| Formula | Space group | Case | Method | Remark | Result |
|---|---|---|---|---|---|
| LiLuSTe | P3m1, trigonal | I incorporated on the Te sublattice, 1/9 substitution | r2SCAN | doubtful: the moment doesn't fit the electron count, so bands are partly filled on this k-mesh | cell spin magnetic moment 0.750 μB; max. atomic spin moment ms 0.035 μB |
| Cs2LaAgI6(10-10) slab | P-3m1, trigonal | slab thickness = 21.7 Å | PBEsol+D3 | - | valence band maximum below the vacuum level 4.9 eV |
| hexagonal YH3O3(0001) slab | P63/m, hexagonal | slab thickness = 8.7 Å | TASK | - | valence band maximum below the vacuum level 5.5 eV |
| YNi4Ga2Al(10-10) slab | R-3m, rhombohedral | slab thickness = 4.6 Å | r2SCAN | - | WF 4.0 eV |